According to LDA + Landauer transport, Co replacing Si at a (101) twin boundary in NiSi (MnP-type) (GB solute coverage = 1.98 atoms nm⁻²) (remark: the same calculation in r2SCAN missed its lab check on pure metals' clean boundaries; a lower structure may exist; what a magnetic solute adds depends strongly on the functional; may not be converged) has a specific resistance added to the clean boundary's of 1.14 fΩ m², a specific resistance of 2.72 fΩ m², a mean electron reflection probability of 63.3 % and a Landauer conductance per area of 0.2326 ×10¹⁵ S/m².
According to r²SCAN+rVV10, the etch step *GeF2 + *O + HF(g) + HF(g) → *GeF2-F + *O-H + HF(g) (HF splitting its H-F bond over GeF2 and O, with a second HF as the proton's relay) on fluorinated tetragonal (rutile) GeO2(110) with surface densities of 5.6 nm⁻² terminal F and 5.6 nm⁻² bridging F (before the step the site Ge has bonds of 1.84, 1.84, 1.86 and 1.86 (to O) and 1.92 and 1.92 Å (to F), 1.07 nm² slab cell) (remark: sensitive to the slab's thickness) has a highest occupied level of the slab (before the step, relative to vacuum) of -9.76 eV, a lowest unoccupied level of the slab (before the step, relative to vacuum) of -7.01 eV and a change in the cell's outward dipole (at the transition state, from the surface before the step) of 0.05 e Å.